Calculated properties

When F diffusion along the coincidence interface of Ir(111) with O-terminated α-quartz SiO2(0001) (matched at 13:4 surface cells, rotated by 13.9°, SiO2 strained by -0.4% and -0.4%) is calculated with DFT-r2SCAN (remark: this method missed its lab check; an idealized interface), the activation energy for migration of the F–vacancy pair on Ir sites along [-101] is 3.16 eV and the activation energy for migration of the F–vacancy pair on Ir sites along [1-21] is 3.16 eV.